Simulation summary

Compound  Case  Method  Remark  Reaction energy at infinite separation of the adsorbed species [eV]
the reaction HCHO* → HCO* + H* on Ir(111) precovered with 7.8 Cl per nm²  1.03 nm² cell  r2SCAN+rVV10//rev-vdW-DF2  not checked against measurements; the layer rearranges into a higher form than its reference, and a lower one may exist; an adsorbed state may be short-lived; the search may have missed a lower arrangement of the layer  -0.21